Computed values

We ran LDA on PBEsol geometries on a-Ti54Al36N10 (rapidly cooled from the liquid state) (remark: a learned potential made the glass) and found that its D(EF) is 0.85 states/(eV atom).
We ran r2SCAN+rVV10 on a gain peak (mostly the scissor of NH2 bonded to Hf) in the infrared difference spectrum (after less before, reacting groups only, field normal to the surface, 20 cm-1 line width) of the step N-H* + N-Hf(NH2)3* → (N)2Hf(NH2)2* + NH3 (earlier: HfCl4 binds at N-H and loses Cl as HCl, then NH3 replaces the grafted group's Cl with NH2, releasing HCl (three times)) on (0001) surface of β-Si3N4 bearing 6.0 NH2 and 6.0 NH per square nanometer (cell covering 1.5 square nanometres) (remark: such values missed their lab check in r2SCAN+rVV10; the product may have lower forms) and found that its harm. freq. is 1537 1/cm.